Calculated properties

Compound	Symmetry	Theory	Computed E$_{g}$ [eV]
Ag2RuCO2F6	P-1	r2SCANh	1.9